Task: estimate the HISS result for a regular Si-O bond near the interface of SiO2 on the polar faces of 4H-SiC (0.1 Å into the amorphous SiO2 from interface 1, the Si face, (0001), of 4H-SiC against SiO2, total charge 0, reaction: Si-O + H2O → Si-OH + H-O) (remark: one path at one site in one model; the bonds that change differ from those named; not checked against measurements).
Answer: ΔEIS vs. neutral site + H₂O(g) -2.93 eV, energy of the transition state with respect to the neutral site plus free H₂O 2.54 eV and final-state energy relative to the isolated neutral site and gas-phase H₂O 2.29 eV

Task: estimate the RPBE result for an O vacancy near the interface of SiO2 on Si0.75Ge0.25(001) strained to Si (0.9 Å into the Si0.75Ge0.25 from interface 1, total charge 0, reaction: Si-Si + H2O → Si-OH + H-Si) (remark: one path at one site in one model; not checked against measurements).
Answer: ΔEIS vs. neutral site + H₂O(g) 0.42 eV, energy of the transition state with respect to the neutral site plus free H₂O 1.50 eV and final-state energy relative to the isolated neutral site and gas-phase H₂O 0.08 eV